DFT results

Within PBEsol on r²SCAN+rVV10 geometries, bulk PbTiO<sub>3</sub> in the tetragonal P4mm phase (unstressed) (remark: not checked against measurements) is found to have an optical permittivity normal to (001) of 6.77.